Calculated properties

| Compound | System | Method | Remark | Decadic logarithm of an upper limit on the reaction rate constant in cm³ per molecule per second at 100 °C in the high-pressure limit | Decadic logarithm of an upper limit on the reaction rate constant in cm³ per molecule per second at 200 °C in the high-pressure limit | Decadic logarithm of an upper limit on the reaction rate constant in cm³ per molecule per second at 300 °C in the high-pressure limit | Decadic logarithm of an upper limit on the reaction rate constant in cm³ per molecule per second at 400 °C in the high-pressure limit |
|---|---|---|---|---|---|---|---|
| protolytic elimination of HF from HfH3F + H2 to form HfH4 in the gas phase | - | collision-limit rate theory on ωB97M-V//ωB97X-D3(BJ) | this method missed its lab check on rates; no saddle was found, and the real rate may be far lower | -42.7 | -35.5 | -30.8 | -27.5 |
| the gas-phase ligand exchange ScCl3 + BBr3 → ScBrCl2 + BBr2Cl | - | collision theory for hard spheres 5 Å across | not checked against measurements; no saddle was found, and the real rate may be far lower | -9.6 | -9.6 | -9.6 | -9.5 |
| protolytic elimination of HCl from Sc(OH)Cl2 + H2O to form Sc(OH)2Cl in the gas phase | - | collision-limit rate theory on r2SCAN-D4//ωB97X-D3(BJ) | the same calculation in ωB97M-V missed its lab check on rates; no saddle was found, and the real rate may be far lower; the pair may be trapped as a complex | -14.6 | -13.4 | -12.6 | -12.0 |
| the gas-phase abstraction ReCl5 + SiCl3 → ReCl4 + SiCl4 | - | collision theory for hard spheres 5 Å across | not checked against measurements; no saddle was found, and the real rate may be far lower; one step's saddle wasn't found in DFT | -9.7 | -9.6 | -9.6 | -9.5 |
| vapor-phase conversion of NbF5 and Ga(CH3)3 into Nb(CH3)F4 and Ga(CH3)2F by exchange of ligands | - | collision-limit rate theory on CCSD(T)//ωB97X-D3(BJ) | not checked against measurements; no saddle was found, and the real rate may be far lower | -12.6 | -11.7 | -11.1 | -10.7 |
| gas-phase ligand exchange TiHCpCl2 + BH3 → TiH2CpCl + BH2Cl | - | collision-limit rate theory on ωB97M-V//ωB97X-D3(BJ) | not checked against measurements; no saddle was found, and the real rate may be far lower; the pair may be trapped as a complex | -20.5 | -17.9 | -16.2 | -14.9 |
| protolytic elimination of HCl from Sn(OH)Cl + H2O to form Sn(OH)2 in the gas phase | - | collision-limit rate theory on CCSD(T)//ωB97X-D3(BJ) | the same calculation in ωB97M-V missed its lab check on rates; no saddle was found, and the real rate may be far lower | -18.4 | -16.5 | -15.3 | -14.4 |
| the gas-phase oxidative addition Ir(C2H4)(acac) + SiH2Cl2 → IrH(SiHCl2)(C2H4)(acac) | acac: acetylacetonate | collision theory for hard spheres 5 Å across | not checked against measurements; no saddle was found, and the real rate may be far lower; may be far slower at low pressure | -9.6 | -9.5 | -9.5 | -9.5 |
| the gas-phase protolysis Sn(NH2)3Cl + NH3 → Sn(NH2)4 + HCl | - | collision-limit rate theory on ωB97M-V//ωB97X-D3(BJ) | this method missed its lab check on rates; no saddle was found, and the real rate may be far lower | -23.1 | -20.2 | -18.3 | -17.0 |
| the gas-phase protolysis Co(acac)2 + (CH3)3CNH2 → Co((CH3)3CNH)(acac) + Hacac | Hacac: acetylacetone (enol), acac: acetylacetonate | collision-limit rate theory on ωB97M-V//ωB97X-D3(BJ) | this method missed its lab check on rates; no saddle was found, and the real rate may be far lower | -29.3 | -24.9 | -21.9 | -19.9 |
| protolytic elimination of HF from ZrHF3 + H2 to form ZrH2F2 in the gas phase | - | collision-limit rate theory on PBE0-D3(BJ)//ωB97X-D3(BJ) | the same calculation in ωB97M-V missed its lab check on rates; no saddle was found, and the real rate may be far lower | -38.3 | -31.9 | -27.7 | -24.7 |
| the gas-phase ligand exchange TaHF4 + BH3 → TaH2F3 + BH2F | - | collision-limit rate theory on ωB97M-V//ωB97X-D3(BJ) | not checked against measurements; no saddle was found, and the real rate may be far lower; the pair may be trapped as a complex | -13.7 | -12.6 | -11.9 | -11.4 |